clean wz-ZnO(10-10) surface, surface Zn atom (bonded to H and 3 O; 0.9 Å below the adsorbate-free surface's top heavy atom) beside the adsorbed product of the step SiH3* → SiH2* + H* (earlier: SiH3(NiPr2) dissociates at its bond to NiPr2), adsorbate coverage of 0.75 per nm² by PBEsol ΔSCF on r2SCAN+rVV10 geometries (remark: its lab check passed, but had no case like this; its calibration, in a metal, may not carry over; the product may have lower forms) => Zn 2p3/2 BE (vs. E_vac of the adsorbate-free surface, one-point calibration to experiment) 1026.57 eV